{"formula": "Au3SnSb2", "sg": "No. 139", "xc": "SG4", "density of electronic states g(E) within roughly 0.2 eV on either side of the Fermi level [states/eV per atom]": 0.425}
{"formula": "Zr4RhCu", "sg": "Cmmm", "xc": "HSE06", "density of electronic states g(E) within roughly 0.2 eV on either side of the Fermi level [states/eV per atom]": 0.438}
{"formula": "CsZn4Bi3", "sg": "No. 123", "xc": "PBEsol", "density of electronic states g(E) within roughly 0.2 eV on either side of the Fermi level [states/eV per atom]": 0.130, "G_VRH [GPa]": 5.07, "Young's modulus (Voigt–Reuss–Hill average) [GPa]": 14.22, "elastic stiffness constant C11 [GPa]": 34.42, "elastic stiffness constant C12 [GPa]": 24.59, "elastic stiffness constant C13 [GPa]": 20.56}
{"formula": "ScRuGe", "sg": "No. 189", "xc": "TASK", "density of electronic states g(E) within roughly 0.2 eV on either side of the Fermi level [states/eV per atom]": 0.249}
{"formula": "ZrRu2In", "sg": "Fm-3m", "xc": "HISS", "density of electronic states g(E) within roughly 0.2 eV on either side of the Fermi level [states/eV per atom]": 0.586, "⟨v_F⟩ [10⁵ m/s]": 4.570}
{"formula": "Ti2TaCu3", "sg": "No. 10", "xc": "HSE12+SOC", "density of electronic states g(E) within roughly 0.2 eV on either side of the Fermi level [states/eV per atom]": 0.500}
{"formula": "Hf3CN2", "sg": "No. 139", "xc": "r2SCAN", "density of electronic states g(E) within roughly 0.2 eV on either side of the Fermi level [states/eV per atom]": 0.226, "G_VRH [GPa]": 199.0, "Young's modulus (Voigt–Reuss–Hill average) [GPa]": 481.7, "elastic stiffness constant C11 [GPa]": 539.0, "elastic stiffness constant C12 [GPa]": 184.4, "elastic stiffness constant C13 [GPa]": 120.7}
{"formula": "La2Ru3Pt", "sg": "R-3m", "xc": "HSE06", "density of electronic states g(E) within roughly 0.2 eV on either side of the Fermi level [states/eV per atom]": 0.393}
{"formula": "W2C3", "sg": "P63/mmc", "xc": "r2SCAN+D3(BJ)", "density of electronic states g(E) within roughly 0.2 eV on either side of the Fermi level [states/eV per atom]": 0.151}
{"formula": "Cs3AgTe", "sg": "No. 176", "case": "under uniaxial strain of -1% in the [0001] direction", "xc": "LDA", "remark": "doubtful", "density of electronic states g(E) within roughly 0.2 eV on either side of the Fermi level [states/eV per atom]": 0.348}
{"formula": "Zr2Se", "sg": "No. 194", "xc": "TPSS", "density of electronic states g(E) within roughly 0.2 eV on either side of the Fermi level [states/eV per atom]": 0.529}
{"formula": "RuCo2Ni2", "sg": "No. 166", "case": "(0001) biaxial strain, ε = +1.6%", "xc": "PBEsol", "density of electronic states g(E) within roughly 0.2 eV on either side of the Fermi level [states/eV per atom]": 1.250, "spin polarization near E_F [%]": -36.19, "highest spin magnetic moment among all atomic sites [μB]": 1.733, "strain energy E_s [meV per atom]": 9.048, "average in-plane stress (tensile positive) [GPa]": 7.776}
{"formula": "WMn2", "sg": "No. 227", "xc": "LDA", "density of electronic states g(E) within roughly 0.2 eV on either side of the Fermi level [states/eV per atom]": 1.199}
{"formula": "Ca3Li2Al", "sg": "P4/mmm", "xc": "HSE06", "density of electronic states g(E) within roughly 0.2 eV on either side of the Fermi level [states/eV per atom]": 0.569}
{"formula": "Nb3C2", "sg": "R3m", "xc": "v2-sregTM", "density of electronic states g(E) within roughly 0.2 eV on either side of the Fermi level [states/eV per atom]": 0.523}
{"formula": "ScNiSn", "sg": "No. 186", "xc": "LDA", "density of electronic states g(E) within roughly 0.2 eV on either side of the Fermi level [states/eV per atom]": 0.789}
{"formula": "Ca3GaO", "sg": "No. 221", "case": "(001) biaxial strain, ε_∥ = +1.6%, ε_⊥ = 0", "xc": "WC", "density of electronic states g(E) within roughly 0.2 eV on either side of the Fermi level [states/eV per atom]": 0.717}
{"formula": "Ti2IrSi3", "sg": "No. 123", "case": "using the Ru2IrSi3 cell parameters", "xc": "TM", "density of electronic states g(E) within roughly 0.2 eV on either side of the Fermi level [states/eV per atom]": 0.880}
{"formula": "Zr2InS4", "sg": "P2/m", "xc": "optB86b-vdW", "density of electronic states g(E) within roughly 0.2 eV on either side of the Fermi level [states/eV per atom]": 0.345}
{"formula": "ScTiAl6", "sg": "No. 123", "xc": "AM05", "density of electronic states g(E) within roughly 0.2 eV on either side of the Fermi level [states/eV per atom]": 0.368}
{"formula": "In4N2PSb", "sg": "No. 8", "xc": "r2SCAN+SOC", "density of electronic states g(E) within roughly 0.2 eV on either side of the Fermi level [states/eV per atom]": 0.153}
{"formula": "RuLiZn2", "sg": "Fm-3m", "xc": "HSE06", "density of electronic states g(E) within roughly 0.2 eV on either side of the Fermi level [states/eV per atom]": 0.355, "G_VRH [GPa]": 41.65, "Young's modulus (Voigt–Reuss–Hill average) [GPa]": 111.5, "elastic stiffness constant C11 [GPa]": 135.6, "elastic stiffness constant C12 [GPa]": 104.2, "elastic stiffness constant C44 [GPa]": 78.18}
{"formula": "Ti3InN", "sg": "No. 47", "xc": "mBEEF", "density of electronic states g(E) within roughly 0.2 eV on either side of the Fermi level [states/eV per atom]": 0.660}
{"formula": "Rh5Pb3", "sg": "No. 65", "xc": "AM05", "density of electronic states g(E) within roughly 0.2 eV on either side of the Fermi level [states/eV per atom]": 0.626}
{"formula": "NiAl4Si", "sg": "No. 123", "case": "using the PtAl4Si cell parameters", "xc": "PBEsol", "density of electronic states g(E) within roughly 0.2 eV on either side of the Fermi level [states/eV per atom]": 0.343}
{"formula": "CaAuLi", "sg": "No. 44", "case": "under 3 GPa pressure", "xc": "r2SCAN", "density of electronic states g(E) within roughly 0.2 eV on either side of the Fermi level [states/eV per atom]": 0.450}
{"formula": "Ga3AlSb3N", "sg": "No. 25", "xc": "r2SCAN+rVV10", "density of electronic states g(E) within roughly 0.2 eV on either side of the Fermi level [states/eV per atom]": 0.087}
{"formula": "ZnLaPtAu", "sg": "No. 160", "xc": "BEEF-vdW", "density of electronic states g(E) within roughly 0.2 eV on either side of the Fermi level [states/eV per atom]": 0.457, "⟨v_F⟩ [10⁵ m/s]": 6.053}
{"formula": "MgGa2", "sg": "No. 227", "xc": "HSE06", "density of electronic states g(E) within roughly 0.2 eV on either side of the Fermi level [states/eV per atom]": 0.331}
{"formula": "MoNi3", "sg": "No. 139", "case": "using the MoPt3 cell parameters", "xc": "r2SCAN", "density of electronic states g(E) within roughly 0.2 eV on either side of the Fermi level [states/eV per atom]": 0.889, "⟨v_F⟩ [10⁵ m/s]": 2.531, "spin polarization near E_F [%]": 15.69, "highest spin magnetic moment among all atomic sites [μB]": 0.408}
{"formula": "RbErTe2", "sg": "No. 166", "case": "using the KErTe2 cell parameters", "xc": "LDA", "remark": "doubtful", "density of electronic states g(E) within roughly 0.2 eV on either side of the Fermi level [states/eV per atom]": 4.363}
{"formula": "Rh7Ga", "sg": "No. 225", "xc": "LDA", "density of electronic states g(E) within roughly 0.2 eV on either side of the Fermi level [states/eV per atom]": 1.067}